Computed values

DFT-PBE gives Cd substituting for Li (6-fold site) in Li2NbSbO6 (space group R3) (1 in 8) a computed widest gap near the Fermi level of 2.397 eV and a computed gap between filled and empty levels of 0.000 eV.